Calculated properties

compound	symmetry	functional	result
rhombohedral ordered In<sub>0.75</sub>Ga<sub>0.25</sub>As<sub>0.25</sub>Sb<sub>0.75</sub>	R3m	DFT-PBEsol	lowest zone-centre optic mode frequency (negative when imaginary) 27.96 cm^-1
Cd3Pt4Zn	I4/mmm	r2SCAN+SOC	DOS within ~0.2 eV of E<sub>F</sub> 0.253 states/eV per atom